First-principles data

crystal & system & method & remark & change in transition-state energy from the clean surface, with both energies relative to the gas [eV] \\
\hline
reaction RuO(EtCp)* → Ru(EtCp)* + O* on Ru(10-15) precovered with 11.8 O per nm² & supercell area of 1.35 nm² & r²SCAN+rVV10//rev-vdW-DF2 & the same calculation in rev-vdW-DF2 missed its lab check on clean surfaces' barriers; the layer rearranges into a higher form than its reference, and a lower one may exist; the search may have missed a lower arrangement of the layer; it binds differently on the clean surface & 3.54 \\
*CH3CH2OH → *CH2CH2OH + *H on CH2CHCH2*-precovered Ir(111), 2.9 CH2CHCH2* nm⁻² & supercell area of 1.03 nm² & r²SCAN+rVV10//rev-vdW-DF2 & the same calculation in rev-vdW-DF2 missed its lab check on clean surfaces' barriers; it binds differently on the clean surface & 0.53 \\
the reaction HCHO* → HCO* + H* on Rh(111) precovered with 2.5 Me-amd per nm² & 1.57 nm² cell, Me-amd: N,N'-dimethylacetamidinate & r²SCAN+rVV10//rev-vdW-DF2 & the same calculation in rev-vdW-DF2 missed its lab check on clean surfaces' barriers; the slab's lower magnetic state isn't used; the clean surface's cell may differ in width & -0.12 \\